Calculated properties

Compound	Space group	Theory	Transverse speed of sound in a polycrystal [km/s]	Elastic Debye temperature [K]
La2Cu4AsP2	C2221	PET-OMat-S (machine-learned potential)	2.229	282.3
Sc3Ag3TeSe5	P31m, trigonal	r2SCAN	1.838	217.8
Ca2Al2SiGeO8F2	C2	PBE0	4.479	663.5
MnCo5Zn2	I4/mmm, tetragonal	PBEsol	2.860	427.7
Cd2SiGeO6	R3, rhombohedral	MACE-MPA-0 (machine-learned potential)	2.965	442.0
FeCoNi3	I4mm	PBEsol	3.276	497.3
Y4Lu4C3N	C2/m, monoclinic	PET-MAD-S 1.6 (machine-learned potential)	2.177	258.2
Hf3ZrN4O2	Amm2, orthorhombic	MACE-MPA-0 (machine-learned potential)	2.271	292.8
Zr2Pt12CuAg	I4/mmm	EAM (force field)	1.373	184.7
AgAu3Sn	Cm	r2SCAN	0.869	111.2
Hf2Fe3Sn	P63/mmc, hexagonal	PBEsol	2.698	361.9
Cd4Zn6SeS3Te6	Cm, monoclinic	Stillinger-Weber (force field)	2.207	244.6
IrRuCo2Ni4Al8	Fmm2, orthorhombic	PET-OMat-S (machine-learned potential)	2.714	393.0
Sc4CS3	Cmmm, orthorhombic	HSE06	4.801	622.2
Sc8C2N2Se3S	C2/m, monoclinic	PET-OMAD-S (machine-learned potential)	4.457	592.9
Hf2Zr2Pt3Au	I4mm, tetragonal	r2SCAN	1.978	246.9
AgRh3Ni4Pt	Cm, monoclinic	PET-OMat-S (machine-learned potential)	2.507	352.5
ThNpO2Se2	Imma, orthorhombic	MACE-MPA-0 (machine-learned potential)	2.095	263.6
Ca4Bi4O8I3Br	Cm, monoclinic	MACE-MPA-0+D3(BJ) (machine-learned potential)	1.834	221.9
CdIrAlSn	Cmc21, orthorhombic	PET-MAD-S 1.6 (machine-learned potential)	1.986	249.4
Ti6VCrMn8	I4/mmm, tetragonal	PET-OMat-S (machine-learned potential)	3.207	456.3
Zr6N6TeS2	P-31m, trigonal	PBEsol	3.636	489.2
Sc5BiSb3Te	Cmcm, orthorhombic	PET-OMat-S (machine-learned potential)	2.297	257.5
ZrV6Fe2	C2/m, monoclinic	PBEsol	2.869	409.0
B5P2AsBiSb	P1, triclinic	r2SCAN	4.526	603.6
Mg4HgPbSe4Te2	Cm, monoclinic	PBEsol	1.397	150.8
Pd3Cu2Au3	Amm2, orthorhombic	PET-OMAD-S (machine-learned potential)	1.722	236.4
Zn6Te5Se	I222, orthorhombic	SevenNet-l3i5 (machine-learned potential)	1.869	211.1
Hf4SbAs	Cmcm, orthorhombic	PET-MAD-S 1.6 (machine-learned potential)	1.838	225.0
Zn2Ge2Sb3P	C2, monoclinic	PET-OMat-S (machine-learned potential)	2.341	258.2
La2Co7PtSi2	C2/m, monoclinic	MACE-MPA-0 (machine-learned potential)	2.400	326.1
Sc2Hf3Zr3N8	Fmmm, orthorhombic	PET-OMat-S (machine-learned potential)	4.151	601.9